[r2SCAN+D3(BJ)] GeCrTe3 (#148), 2D sheet, 1 layer thick: nearest-neighbor distance averaged over all atoms = 2.585 Å, vertical distance between the top and bottom atoms = 3.472 Å, length of lattice vector a = 6.851 Å
[PBE+D3(BJ)] YBr3 (C2/m), sheet, 1 layer: nearest-neighbor distance averaged over all atoms = 2.797 Å, vertical distance between the top and bottom atoms = 3.209 Å, length of lattice vector a = 7.064 Å
[DFT-PBE] Sn2Si3CGe4 (Imm2), (010) surface, 7.9 Å film: nearest-neighbor distance averaged over all atoms = 2.343 Å, film thickness (nucleus to nucleus) = 7.458 Å, minimum interatomic distance = 1.960 Å
[DFT-PBEsol] Co3Ni (P4/mmm), (110) surface, 5.2 Å film: nearest-neighbor distance averaged over all atoms = 2.408 Å, film thickness (nucleus to nucleus) = 3.390 Å, minimum interatomic distance = 2.405 Å
[DFT-PBE] Cs2PtCl3I3(11-20) surface (#160), film thickness 8.0 Å: nearest-neighbor distance averaged over all atoms = 2.743 Å, film thickness (nucleus to nucleus) = 7.580 Å, minimum interatomic distance = 2.387 Å
[DFT-PBE] TaV2Nb3N6 (P-62m), (10-10) surface, 13.0 Å film: nearest-neighbor distance averaged over all atoms = 2.105 Å, film thickness (nucleus to nucleus) = 11.54 Å, minimum interatomic distance = 1.944 Å
[PBE+D3(BJ)] InAlS3 (Cm), sheet, 2 layers: nearest-neighbor distance averaged over all atoms = 2.396 Å, vertical distance between the top and bottom atoms = 14.85 Å, mean interlayer spacing ⟨d⟩ = 8.946 Å
[DFT-PBEsol] TaNb2C3(010) surface (#71), film thickness 4.4 Å: nearest-neighbor distance averaged over all atoms = 2.125 Å, film thickness (nucleus to nucleus) = 2.247 Å, minimum interatomic distance = 2.104 Å